Relaxed structures from a DFT study of the Se vacancy at the perfect screw dislocation in ZnSe (F-43m)

They can include metastable forms and reference structures, such as a clean host or a free molecule. Learned potentials proposed many of the starting structures, and made any amorphous part.

The defect in the dipole's cell (Se287Zn288, charge +2), relaxed in r2SCAN:
575
Lattice="21.2817 -19.6264 2.0022 20.5827 19.6264 -2.0039 0 0 16.0278" pbc="T T T"
Se 13.777 9.353 -0.857
Zn 30.019 10.28 -0.855
Se 16.085 12.619 -0.802
Zn 13.804 6.89 -0.699
Zn 16.095 10.159 -0.708
Se 20.754 9.381 -0.563
Se 27.711 9.457 -0.644
Se 23.059 12.677 -0.558
Zn 18.396 13.44 -0.622
Zn 25.369 13.515 -0.603
Se 18.378 15.899 -0.557
Se 18.462 6.085 -0.507
Zn 27.684 7.018 -0.546
Zn 23.059 10.223 -0.546
Se 25.406 6.156 -0.423
Zn 20.763 6.927 -0.437
Zn 20.687 16.729 -0.445
Zn 18.496 3.631 -0.292
Se 23.165 2.856 -0.174
Se 29.975 2.884 -0.205
Zn 25.448 3.71 -0.194
Se 20.6 19.18 -0.205
Se 20.995 -0.436 0.116
Zn 16.362 0.346 0.092
Se 14.095 -0.506 0.193
Zn 23.281 0.413 0.152
Se 27.95 -0.383 0.323
Se 33.774 2.613 0.27
Se 5.666 2.91 0.288
Zn 35.957 3.615 0.295
Se 18.744 -3.729 0.39
Se 25.697 -3.661 0.447
Zn 21.041 -2.884 0.352
Zn 30.246 0.438 0.429
Zn 14.11 -2.924 0.559
Zn 28.005 -2.847 0.563
Zn 7.939 3.787 0.566
Se 7.962 6.214 0.707
Se 30.379 -6.947 0.786
Se 32.682 -3.684 0.81
Zn 11.794 -6.151 0.939
Se 10.285 9.384 0.942
Zn 32.696 -6.15 0.953
Se 11.8 -3.72 0.958
Zn 10.308 6.926 1.058
Zn 31.123 7.064 1.139
Se 31.198 9.48 1.132
Zn 12.608 10.175 1.115
Se 9.453 -6.906 1.206
Zn 35.004 -2.932 1.186
Zn 14.921 13.387 1.192
Se 34.98 -0.491 1.28
Se 12.692 2.723 1.328
Se 14.969 6.053 1.341
Se 17.267 9.344 1.319
Zn 7.103 -2.85 1.428
Zn 19.576 10.177 1.427
Zn 26.537 10.271 1.374
Se 19.571 12.635 1.385
Se 26.548 12.721 1.386
Zn 21.881 13.469 1.448
Se 4.776 -3.653 1.519
Zn 14.993 3.583 1.548
Se 28.856 6.207 1.464
Zn 17.279 6.885 1.468
Se 24.235 9.422 1.459
Se 21.865 15.926 1.544
Se 21.941 6.122 1.587
Zn 24.234 6.972 1.574
Zn 37.255 0.342 1.699
Se 19.69 2.822 1.749
Zn 28.802 3.78 1.749
Se 6.907 -0.377 1.785
Zn 21.98 3.672 1.8
Zn 2.303 0.421 1.853
Se 26.57 2.872 1.864
Se 17.537 -0.472 2.119
Zn 12.803 0.291 2.107
Zn 19.818 0.381 2.091
Se 20.051 -16.82 2.214
Zn 22.343 -15.946 2.223
Se 24.455 -0.409 2.195
Zn 9.021 0.626 2.213
Se 37.149 2.766 2.241
Zn 26.742 0.432 2.269
Zn 4.491 3.73 2.304
Se 22.288 -13.502 2.431
Se 22.211 -3.697 2.375
Zn 17.573 -2.916 2.385
Zn 24.51 -2.861 2.422
Zn 17.651 -12.727 2.514
Zn 24.592 -12.648 2.494
Zn 19.937 -9.436 2.536
Se 19.925 -6.989 2.519
Zn 22.231 -6.147 2.506
Se 31.5 -0.36 2.51
Se 17.624 -10.283 2.612
Se 24.583 -10.2 2.56
Se 26.888 -6.918 2.615
Se 15.278 -3.758 2.554
Se 29.195 -3.656 2.599
Se 9.155 3.001 2.591
Se 15.33 -13.58 2.672
Zn 26.894 -9.37 2.683
Zn 15.285 -6.194 2.652
Zn 29.209 -6.123 2.757
Zn 31.507 -2.837 2.759
Zn 12.967 -9.429 2.853
Se 12.964 -6.992 2.909
Se 33.87 -6.99 2.985
Zn 10.651 -2.84 2.989
Se 11.478 6.083 3.109
Se 32.37 6.21 3.069
Zn 8.284 -6.075 3.245
Se 36.208 -3.789 3.166
Zn 33.77 0.451 3.212
Zn 11.535 3.624 3.231
Se 13.777 9.345 3.15
Zn 30.016 10.286 3.171
Se 16.094 12.593 3.218
Se 10.78 -0.443 3.257
Zn 13.803 6.884 3.308
Zn 16.099 10.138 3.305
Se 8.302 -3.619 3.381
Se 20.753 9.381 3.444
Se 27.707 9.465 3.373
Se 23.057 12.677 3.449
Zn 18.402 13.425 3.383
Zn 25.367 13.515 3.406
Se 18.393 15.884 3.446
Zn 3.59 -2.861 3.547
Zn 38.497 -2.926 3.453
Zn 32.143 3.9 3.545
Se 18.462 6.087 3.503
Zn 27.68 7.027 3.477
Zn 23.058 10.221 3.462
Se 16.206 2.78 3.61
Se 25.402 6.159 3.595
Zn 20.765 6.926 3.573
Zn 20.697 16.725 3.559
Se 38.438 -0.474 3.686
Zn 18.501 3.633 3.718
Se 3.474 -0.409 3.823
Zn 40.726 0.379 3.819
Zn 5.735 0.49 3.834
Se 23.142 2.852 3.845
Se 29.98 2.901 3.776
Zn 25.412 3.715 3.841
Se 20.621 19.177 3.79
Se 20.987 -0.441 4.126
Zn 16.364 0.346 4.1
Se 23.486 -16.769 4.214
Zn 18.858 -15.998 4.239
Se 14.097 -0.507 4.201
Zn 23.273 0.409 4.164
Se 27.94 -0.391 4.33
Zn 30.213 0.466 4.346
Se 5.672 2.909 4.288
Zn 35.935 3.541 4.301
Zn 21.118 -12.694 4.447
Se 18.74 -3.734 4.398
Zn 21.036 -2.888 4.36
Se 18.811 -13.552 4.486
Se 25.758 -13.456 4.498
Se 21.101 -10.246 4.533
Se 23.401 -6.951 4.521
Zn 18.757 -6.18 4.523
Se 25.691 -3.666 4.453
Se 33.739 2.535 4.53
Zn 16.458 -9.463 4.635
Zn 23.41 -9.402 4.557
Se 16.449 -7.021 4.643
Zn 25.71 -6.121 4.596
Zn 14.111 -2.925 4.567
Zn 28 -2.858 4.56
Zn 7.944 3.786 4.57
Zn 14.173 -12.724 4.733
Zn 28.063 -12.621 4.692
Se 28.062 -10.177 4.706
Se 7.962 6.213 4.713
Se 14.133 -10.283 4.817
Se 30.376 -6.957 4.791
Se 32.686 -3.702 4.809
Zn 30.395 -9.417 4.913
Zn 11.796 -6.153 4.946
Se 10.285 9.382 4.949
Zn 32.695 -6.168 4.952
Se 11.8 -3.721 4.965
Zn 35.038 -3.038 5.146
Zn 10.309 6.924 5.064
Zn 31.154 7.017 5.122
Se 31.207 9.443 5.135
Zn 12.608 10.169 5.121
Se 9.453 -6.901 5.221
Se 35.065 -0.599 5.185
Zn 14.925 13.367 5.208
Se 12.692 2.723 5.336
Se 14.968 6.053 5.35
Se 17.265 9.344 5.338
Zn 7.102 -2.849 5.436
Zn 19.575 10.174 5.435
Zn 26.535 10.272 5.39
Se 19.571 12.633 5.397
Se 26.546 12.722 5.396
Se 4.774 -3.653 5.527
Se 28.871 6.2 5.473
Zn 17.278 6.884 5.479
Se 24.233 9.424 5.471
Zn 21.881 13.469 5.456
Zn 14.992 3.583 5.555
Se 21.943 6.124 5.6
Zn 24.237 6.974 5.593
Se 21.864 15.927 5.555
Zn 37.274 0.349 5.718
Zn 28.816 3.776 5.742
Se 6.906 -0.376 5.793
Se 19.691 2.823 5.764
Zn 21.981 3.674 5.827
Zn 2.321 0.419 5.854
Se 26.582 2.872 5.875
Se 17.537 -0.473 6.128
Zn 12.803 0.291 6.114
Zn 19.818 0.381 6.103
Se 20.002 -16.815 6.229
Zn 22.303 -15.951 6.234
Se 24.457 -0.41 6.204
Zn 9.02 0.626 6.221
Zn 26.743 0.433 6.28
Se 37.056 2.76 6.343
Zn 4.504 3.733 6.301
Se 22.281 -13.506 6.438
Se 22.209 -3.699 6.381
Zn 17.573 -2.917 6.393
Zn 24.508 -2.862 6.429
Zn 17.629 -12.743 6.513
Zn 24.586 -12.654 6.501
Zn 19.93 -9.444 6.542
Se 19.922 -6.995 6.526
Zn 22.228 -6.15 6.513
Se 31.468 -0.401 6.52
Se 17.617 -10.294 6.618
Se 24.577 -10.206 6.567
Se 26.882 -6.926 6.621
Se 15.278 -3.76 6.561
Se 29.18 -3.675 6.604
Se 9.155 3.001 6.598
Se 15.319 -13.62 6.662
Zn 26.889 -9.377 6.69
Zn 15.284 -6.198 6.657
Zn 29.204 -6.141 6.763
Zn 31.491 -2.892 6.759
Zn 12.966 -9.434 6.853
Se 12.963 -6.997 6.915
Se 33.871 -6.995 6.99
Zn 10.651 -2.84 6.996
Zn 33.78 -0.116 7.119
Se 11.478 6.085 7.116
Se 32.397 6.163 7.069
Se 36.217 -3.807 7.178
Zn 11.535 3.625 7.238
Se 13.776 9.35 7.16
Zn 30.021 10.274 7.164
Se 16.086 12.609 7.249
Zn 8.282 -6.071 7.256
Se 10.78 -0.443 7.263
Zn 13.804 6.888 7.316
Zn 16.096 10.15 7.322
Se 8.301 -3.616 7.39
Se 27.714 9.453 7.381
Zn 18.403 13.419 7.396
Zn 25.365 13.519 7.414
Zn 38.514 -2.96 7.452
Se 18.459 6.087 7.512
Zn 27.707 7.011 7.494
Se 20.75 9.383 7.453
Zn 23.055 10.225 7.469
Se 23.056 12.68 7.457
Se 18.389 15.879 7.463
Zn 3.59 -2.86 7.556
Se 16.203 2.78 7.618
Zn 32.159 3.86 7.611
Se 25.42 6.159 7.608
Zn 20.76 6.929 7.58
Zn 20.697 16.721 7.572
Se 38.481 -0.5 7.672
Zn 18.496 3.633 7.727
Se 3.476 -0.406 7.834
Zn 40.77 0.366 7.819
Zn 5.737 0.492 7.842
Se 29.999 2.861 7.769
Se 20.621 19.175 7.811
Se 23.173 2.858 7.862
Zn 25.455 3.716 7.869
Se 20.996 -0.436 8.134
Zn 16.363 0.346 8.107
Se 23.503 -16.768 8.199
Se 14.096 -0.507 8.208
Zn 23.283 0.414 8.175
Zn 18.792 -16.012 8.262
Se 27.948 -0.397 8.335
Se 5.673 2.912 8.293
Se 18.743 -3.732 8.405
Zn 21.04 -2.885 8.368
Zn 30.233 0.433 8.402
Zn 35.866 3.656 8.431
Se 18.8 -13.56 8.49
Se 25.761 -13.454 8.504
Zn 21.112 -12.701 8.451
Se 21.097 -10.251 8.539
Se 23.399 -6.953 8.527
Zn 18.758 -6.178 8.528
Se 25.689 -3.667 8.459
Zn 16.459 -9.463 8.635
Zn 23.407 -9.404 8.563
Se 16.45 -7.02 8.649
Zn 25.708 -6.123 8.603
Zn 14.11 -2.925 8.572
Zn 27.996 -2.862 8.568
Zn 7.946 3.789 8.577
Zn 14.181 -12.726 8.693
Zn 28.066 -12.619 8.698
Se 28.064 -10.175 8.713
Se 7.965 6.217 8.72
Se 14.134 -10.285 8.819
Se 30.378 -6.955 8.799
Se 32.689 -3.703 8.816
Zn 30.397 -9.417 8.921
Zn 11.795 -6.154 8.95
Zn 32.7 -6.176 8.958
Se 11.8 -3.722 8.97
Se 10.288 9.39 8.957
Zn 35.044 -3.044 9.146
Se 33.624 2.737 9.108
Zn 10.311 6.93 9.072
Zn 31.2 7.027 9.133
Se 31.216 9.448 9.133
Zn 12.611 10.182 9.131
Se 9.455 -6.911 9.223
Se 35.067 -0.56 9.156
Zn 14.91 13.424 9.227
Se 12.69 2.724 9.343
Se 17.265 9.347 9.348
Zn 7.101 -2.846 9.444
Se 14.967 6.055 9.357
Zn 19.576 10.176 9.445
Zn 26.534 10.275 9.388
Se 19.572 12.634 9.41
Se 26.547 12.724 9.4
Se 4.773 -3.649 9.536
Se 28.917 6.172 9.481
Zn 17.277 6.887 9.487
Se 24.233 9.427 9.474
Zn 21.881 13.47 9.466
Zn 14.99 3.585 9.562
Se 21.941 6.125 9.602
Zn 24.232 6.978 9.591
Se 21.863 15.927 9.566
Zn 37.361 0.302 9.687
Se 6.905 -0.373 9.803
Se 19.691 2.824 9.768
Zn 21.979 3.676 9.826
Zn 28.919 3.733 9.814
Zn 2.323 0.422 9.866
Se 26.655 2.879 9.902
Se 17.539 -0.471 10.134
Zn 12.803 0.291 10.12
Zn 19.82 0.382 10.108
Se 20.06 -16.82 10.185
Zn 22.353 -15.942 10.219
Se 24.476 -0.401 10.212
Zn 9.019 0.629 10.231
Se 37.229 2.752 10.232
Zn 26.768 0.436 10.296
Zn 4.508 3.735 10.31
Se 22.287 -13.5 10.442
Se 22.217 -3.692 10.389
Zn 17.575 -2.914 10.399
Zn 24.517 -2.854 10.439
Zn 17.665 -12.719 10.515
Zn 24.593 -12.648 10.507
Zn 19.94 -9.432 10.547
Se 19.928 -6.985 10.533
Zn 22.234 -6.142 10.52
Se 31.453 -0.425 10.536
Se 17.626 -10.277 10.625
Se 24.58 -10.201 10.572
Se 26.882 -6.924 10.628
Se 15.279 -3.757 10.567
Se 29.172 -3.677 10.611
Se 9.155 3.003 10.606
Se 15.331 -13.542 10.67
Zn 26.892 -9.375 10.697
Zn 15.286 -6.193 10.662
Zn 29.204 -6.143 10.773
Zn 31.482 -2.914 10.774
Zn 32.247 3.847 10.768
Zn 12.973 -9.428 10.854
Se 12.966 -6.992 10.92
Se 33.87 -6.978 11.004
Zn 10.651 -2.84 11.002
Zn 33.764 -0.142 11.099
Se 11.479 6.088 11.123
Se 32.419 6.2 11.115
Se 36.177 -3.73 11.222
Zn 11.534 3.628 11.245
Se 13.776 9.356 11.167
Zn 30.02 10.279 11.163
Se 16.083 12.626 11.246
Zn 8.284 -6.073 11.257
Se 10.78 -0.443 11.269
Zn 13.804 6.892 11.323
Zn 16.094 10.163 11.325
Se 8.302 -3.617 11.394
Se 27.713 9.455 11.376
Zn 18.401 13.429 11.406
Zn 25.368 13.518 11.42
Zn 38.506 -2.966 11.467
Se 18.461 6.086 11.516
Zn 27.697 7.015 11.46
Se 20.753 9.383 11.46
Zn 23.057 10.225 11.475
Se 23.058 12.68 11.465
Se 18.382 15.888 11.477
Zn 3.589 -2.858 11.565
Se 16.202 2.78 11.624
Se 25.414 6.16 11.599
Zn 20.761 6.929 11.586
Zn 20.691 16.725 11.58
Se 38.461 -0.504 11.692
Zn 18.496 3.633 11.731
Se 3.473 -0.405 11.846
Zn 40.759 0.372 11.834
Se 30.269 2.894 11.817
Se 20.609 19.177 11.823
Zn 5.734 0.494 11.852
Se 23.168 2.858 11.856
Zn 25.445 3.716 11.856
Se 20.999 -0.434 12.139
Zn 16.363 0.346 12.113
Se 23.506 -16.765 12.208
Zn 18.962 -15.984 12.214
Se 14.096 -0.506 12.215
Zn 23.286 0.415 12.178
Se 27.986 -0.369 12.343
Se 5.672 2.913 12.304
Zn 36.568 3.823 12.279
Se 18.746 -3.727 12.412
Zn 21.044 -2.882 12.374
Se 18.82 -13.544 12.499
Se 25.765 -13.451 12.51
Zn 21.135 -12.685 12.461
Se 21.107 -10.239 12.546
Se 23.408 -6.943 12.535
Zn 18.764 -6.172 12.536
Se 25.704 -3.653 12.468
Zn 30.288 0.436 12.475
Zn 16.468 -9.445 12.642
Zn 23.418 -9.394 12.571
Zn 25.716 -6.11 12.612
Zn 14.111 -2.924 12.579
Zn 28.013 -2.839 12.586
Zn 7.945 3.79 12.585
Zn 14.18 -12.679 12.689
Zn 28.07 -12.614 12.706
Se 28.069 -10.169 12.72
Se 16.454 -7.007 12.656
Se 7.966 6.219 12.727
Se 14.141 -10.253 12.834
Se 30.385 -6.942 12.808
Se 32.683 -3.671 12.832
Zn 30.402 -9.406 12.929
Zn 11.796 -6.153 12.956
Zn 32.705 -6.148 12.974
Se 11.801 -3.721 12.977
Se 10.29 9.393 12.964
Zn 10.312 6.932 13.079
Zn 31.138 7.026 13.132
Se 31.204 9.453 13.134
Zn 12.612 10.188 13.138
Se 9.455 -6.908 13.225
Zn 34.991 -2.871 13.186
Se 34.932 -0.344 13.223
Zn 14.904 13.456 13.213
Se 12.689 2.725 13.35
Se 17.268 9.346 13.345
Zn 7.101 -2.847 13.45
Se 14.967 6.055 13.363
Zn 26.537 10.27 13.391
Se 19.573 12.637 13.415
Se 26.549 12.721 13.405
Se 4.774 -3.65 13.542
Se 28.871 6.192 13.468
Zn 17.277 6.887 13.491
Se 24.235 9.425 13.479
Zn 19.576 10.179 13.451
Zn 21.882 13.471 13.472
Zn 14.99 3.585 13.568
Se 21.942 6.124 13.606
Zn 24.235 6.976 13.591
Se 21.863 15.928 13.571
Zn 37.298 0.345 13.672
Zn 28.915 3.771 13.743
Se 6.904 -0.374 13.81
Se 19.691 2.823 13.771
Zn 21.979 3.675 13.825
Zn 2.313 0.421 13.877
Se 26.652 2.88 13.862
Se 17.538 -0.471 14.14
Zn 12.802 0.292 14.127
Zn 19.82 0.382 14.113
Se 20.066 -16.815 14.214
Zn 22.36 -15.943 14.236
Se 24.475 -0.399 14.214
Zn 9.017 0.628 14.239
Zn 26.766 0.438 14.292
Se 37.199 2.754 14.279
Zn 4.505 3.734 14.321
Se 22.219 -3.69 14.395
Zn 17.574 -2.914 14.406
Zn 24.519 -2.853 14.445
Se 22.295 -13.499 14.451
Zn 17.672 -12.693 14.533
Zn 24.599 -12.645 14.515
Se 19.93 -6.982 14.54
Zn 22.237 -6.14 14.527
Se 17.629 -10.263 14.632
Se 24.585 -10.197 14.58
Zn 19.949 -9.427 14.556
Se 26.89 -6.915 14.635
Se 15.279 -3.756 14.574
Se 29.192 -3.655 14.623
Se 31.495 -0.368 14.561
Se 9.152 3.003 14.615
Se 15.316 -13.543 14.669
Zn 26.897 -9.368 14.704
Zn 15.285 -6.192 14.672
Zn 29.21 -6.122 14.78
Zn 31.501 -2.844 14.794
Zn 12.96 -9.423 14.87
Se 12.963 -6.989 14.93
Se 33.871 -6.972 15.01
Zn 10.652 -2.84 15.009
Se 11.479 6.086 15.13
Se 32.351 6.275 15.116
Se 36.163 -3.697 15.198
Zn 8.285 -6.074 15.262
Se 10.779 -0.443 15.276
Zn 33.752 0.411 15.279
Zn 11.533 3.626 15.253
Se 8.303 -3.618 15.4
Zn 38.487 -2.923 15.472
Zn 3.588 -2.859 15.572
Se 16.203 2.779 15.63
Zn 32.068 3.981 15.57
Se 38.418 -0.47 15.691
Zn 40.72 0.37 15.841
Se 3.47 -0.407 15.853
Zn 5.731 0.492 15.859
Se 23.503 -16.767 16.226
Zn 18.932 -15.993 16.264
Se 18.816 -13.548 16.504
Se 25.764 -13.452 16.519
Zn 21.13 -12.688 16.468
Se 23.406 -6.947 16.542
Zn 18.761 -6.175 16.544
Se 21.106 -10.242 16.554
Zn 23.416 -9.397 16.578
Zn 25.714 -6.115 16.618
Zn 28.069 -12.616 16.713
Se 28.066 -10.171 16.727
Zn 16.464 -9.452 16.66
Se 16.451 -7.012 16.664
Zn 14.156 -12.704 16.795
Se 14.137 -10.268 16.835
Zn 30.398 -9.409 16.936
